## FrSO3F [P21/c]
r²SCAN results
energy of formation: -1.96 eV/atom

## Sc2Mg2PdPt2Zn [P-4m2]
r²SCAN results
energy of formation: -0.88 eV/atom

## Mg(VO)2(PO4)2 [C2/m]
r2SCAN+U results
energy of formation: -2.61 eV/atom

## Mo2TeSe2S [P3m1]
r2SCAN+rVV10 results
energy of formation: -0.66 eV/atom

## KAg2ReBr8 [P-1]
r2SCAN+rVV10 results
energy of formation: -0.64 eV/atom

## PtAu2Sn2Bi2 [C2/m]
r²SCAN results
energy of formation: -0.14 eV/atom

## KTlMn2Cl6 [C2/c]
r2SCAN+U+rVV10 results
energy of formation: -1.61 eV/atom

## Tl2AgNp2Se6 [P-1]
r2SCAN+rVV10 results
energy of formation: -0.96 eV/atom

## CuAmOS [P4/nmm]
r²SCAN results
energy of formation: -1.92 eV/atom

## Sc2Fe3Al9 [C2/c]
r²SCAN results
energy of formation: -0.35 eV/atom

## LiPm2FeO6 [R-3]
r2SCAN+U results
energy of formation: -2.71 eV/atom

## NiRhCuGe [F-43m]
r²SCAN results
energy of formation: -0.24 eV/atom